DFT results

| formula | case | theory | remark | result |
|---|---|---|---|---|
| W(110) (clean surface) | O atom (in C4O4W; bonded to C, and to W of the surface) of the adsorbed product of the step W(CO)5* → W(CO)4* + CO* (earlier: W(CO)6 dissociates at its bond to CO), θ = 0.88 nm⁻² | r²SCAN+rVV10 | the product may have lower forms | r(O-C) 1.32 angstrom; d(O–W_surf) 2.04 angstrom; vertical position with respect to the top non-H surface atom prior to adsorption 2.1 angstrom |
| clean β-Si3N4(0001) surface | O atom (bonded to C, and to Si of the surface; one of 3 alike) of intact adsorbed W(CO)6, θ = 0.67 nm⁻² | r²SCAN+rVV10 | the surface is metastable, as it has a lower form | r(O-C) 1.39 angstrom; d(O–Si_surf) 1.63 angstrom; vertical position with respect to the top non-H surface atom prior to adsorption 0.8 angstrom |
| clean monoclinic ZrO2(-111) slab | O atom (bonded to C and Al, and to Zr of the surface) of intact adsorbed AlMe2(OiPr), θ = 0.75 nm⁻² | r²SCAN+rVV10 | - | r(O-C) 1.44 angstrom; r(O-Al) 1.83 angstrom; d(O–Zr_surf) 2.18 angstrom; vertical position with respect to the top non-H surface atom prior to adsorption 0.9 angstrom |
| Si(110) with a full monolayer of H, one bound to each top Si atom | O atom (in CH3O2; bonded to C, and to Si of the surface) of reacted HCOOH (turned into CH3O2 (with H from the slab, on Si)), θ = 0.80 nm⁻² | r²SCAN+rVV10 | other products may be lower | r(O-C) 1.41 angstrom; d(O–Si_surf) 1.67 angstrom; vertical position with respect to the top non-H surface atom prior to adsorption 1.2 angstrom |